Calculated properties

When BeAg2SnTe3Se in P1 is calculated with MACE-MPA-0 (machine-learned potential), the ΔEf is -0.26 eV atom⁻¹.